{"formula": "M-phase (P21/c) ZrO2 (-101) film with 8 layers of metal ions and vacuum on both sides", "case": "with 1 NH3 taken up on each face per 35 Å² cell", "xc": "LDA on r²SCAN+rVV10 geometries", "remark": "not checked against measurements; sensitive to the arrangement of H", "absolute vacuum-level difference between the two surfaces [eV]": 0.01}
{"formula": "substrate-free HfO2 film with a thickness of 6 cation layers, cut parallel to the (100) plane of the polar Pca21 crystal", "case": "polar axis c, with 2 NH3 taken up on each face per 25 Å² cell", "xc": "LDA on r²SCAN+rVV10 geometries", "remark": "not checked against measurements; it may have no barrier to the lower form; sensitive to the arrangement of H; only metastable", "absolute vacuum-level difference between the two surfaces [eV]": 0.00}
{"formula": "slab model of the tetragonal Hf0.5Zr0.5O2 (110) surface (P42/nmc, free-standing, 4 cation layers)", "case": "indexed on a 3.6 × 3.6 × 5.2 Å cell, Hf and Zr in alternate planes, with 2 H2O taken up on each face per 26 Å² cell", "xc": "LDA on r²SCAN+rVV10 geometries", "remark": "not checked against measurements; sensitive to the arrangement of H", "absolute vacuum-level difference between the two surfaces [eV]": 0.00}